KCl (potassium chloride)
functional: GW (G0W0 from PBE)
calculated band gap: 8.12 eV
lab value: band gap 8.5 eV (NaCl structure, approximate value)

Cs2IrCl6 (cesium hexachloroiridate(IV)) (Fm-3m)
functional: PBE
electronic density of states near the Fermi level (within about 0.2 eV): 0.780 states/eV per atom
electron spin polarization in an energy window around EF: -93.39 %
largest on-site spin moment: 0.611 Bohr magnetons